formula, space group, functional, remark, result
rhombohedral Ir₂NiAu₂ intermetallic, R3̄m, DFT (r2SCAN), -, mean density of states in a window of roughly ±0.2 eV centred on E_F 0.886 states/eV per atom; spin polarization ratio near the Fermi energy -24.54 %; maximum site-projected spin moment 0.895 μB
tetragonal ZrAuGa₂ intermetallic, P4/mmm, TM, "doubtful: the k-mesh, or the interpolation on it, may be too coarse", mean density of states in a window of roughly ±0.2 eV centred on E_F 0.357 states/eV per atom